B3LYP-D4/C-PCM run on fifth intermediate in the aqueous cleavage of the Si-N bond of Si(NH2)3-NHSi(NH2)3 (a cluster model of silicon nitride) by HF with H3O⁺, 3 further explicit waters, etchant at 1 mol/L, its parts already together, associative path; at this point: adduct finished: Si-N distance (bond to the leaving group) = 1.788 Å
r²SCAN + T-matrix and Boltzmann transport run on beta-Si3N4 (space group P63/m), Au on Si's site, charge -3, Au relaxed off the site, no free-carrier scattering, averaged over directions (remark: this method missed its lab check on dopants that give free carriers; the defect's scattering is probably a little low; this method makes the pure crystal's conductivity far too high) finished: lattice thermal conductivity at 300 K (1e17 defects/cm³) = 202 W/(m K), lattice thermal conductivity at 300 K (1e18 defects/cm³) = 184 W/(m K), lattice thermal conductivity at 300 K (1e19 defects/cm³) = 119 W/(m K), lattice thermal conductivity at 300 K (1e20 defects/cm³) = 39.3 W/(m K)